Calculated properties

Cs1 Pb2 Rb1 S1 Te2 (space group Cm) by PBE0 (remark: doubtful: it includes the strain energy of another functional's geometry) -> mixing energy relative to Cs₂Pb₂STe₂ and Rb₂Pb₂STe₂ in the C2/m structure 1.821 meV/atom